Formula	Symmetry	System	Theory	Result
Al2InP2Sb	Imm2	(1 0 0)-oriented surface, 12.3 Å film	PBEsol+D3(BJ)	VBM depth below vacuum 4.83 eV
Ti2Zr2GeSi	P4mm	neutral interstitial Ar, 24-atom cell	HSE06	density of states within about 0.4 eV of the Fermi energy 0.530 states/eV per atom